Calculated properties

PBEsol run on silicon-doped Hf0.5Zr0.5O2 in the polar Pca2_1 phase, Si on 6.25% of cation sites, on a (001) polar-phase template at 0% epitaxial strain, in its own energetically favored orientation, one Hf15Zr15Si2O64 quasirandom configuration (remark: not checked against measurements; the monoclinic phase is strongly distorted) finished: E − E(monoclinic film) = 33.8 meV per formula unit
PBEsol run on Si-doped antipolar orthorhombic Pbca ZrO2 with 6.25% of the cation sites occupied by Si, on a (001) polar-phase template at 0% epitaxial strain, in its own energetically favored orientation, one Zr30Si2O64 quasirandom configuration (remark: not checked against measurements) finished: E − E(monoclinic film) = 53.1 meV per formula unit